We ran r2SCAN on the (001) face of SnAu8 in No. 139 (6.1 Å thick film) and found that its surface energy is 0.91 J/m2.
We ran HSE06 on a (010) film of AgAu2SrGe (~9 Å thick ({100} of the parent tetragonal lattice)) and found that its work function is 3.56 eV.
We ran PBEsol on a (100) film of Cd2Cu9Ca (t ≈ 8 Å, outermost Cd atoms replaced with Ag) and found that its mean distance to the nearest neighbour is 2.502 Å, its height between the outermost atoms is 6.920 Å and its distance from a replaced site to the nearest atom of the rest of the film is 2.701 Å.
When Sr substituting for Ba in BaPdGa in P63/mmc (12.5% Sr) is calculated with PBEsol, the density of states within about 0.4 eV of the Fermi level is 0.741 states/eV per atom.
We ran MACE-MPA-0 (machine-learned potential) on Ru-site W in Al3Ru2 in No. 139 (1/10 substitution) and found that its substitution energy is 2.13 eV.
When Lu substituting for Pt in half-Heusler TiPtGe in F-43m (1 in 8) is calculated with PET-OMat-S+D3(BJ) (machine-learned potential), the substitution energy is 1.19 eV.
We ran HSE06 on the (110) face of Cu3Ni7 in No. 12 (10.1 Å thick film) (remark: doubtful) and found that its work function is 4.18 eV.
When MgSc2In in C2/m is calculated with r2SCAN+D3(BJ)-ATM, the volume is 22.1 Å³/atom.